[HSE06-D3(BJ)//r2SCAN+rVV10] pristine MgO(100) surface, reaction Mg* + TaF5(g) → [1 Ta in Mg's place, with 3 F adsorbed]* + MgF2(g) at a top Mg atom (originally bonded to 5 O), periodic surface cell, 1.41 nm² in area (remark: not checked against measurements): reaction energy ΔE of the surface conversion = 0.10 eV
[rev-vdW-DF2//r2SCAN+rVV10] bare Cr2O3(01-12), reaction Cr* + MoF6(g) → [1 Mo in Cr's place, with 3 F adsorbed]* + CrF3(g) at a top Cr atom (originally bonded to 5 O), 1.32 nm² cell (remark: not checked against measurements): reaction energy ΔE of the surface conversion = -0.50 eV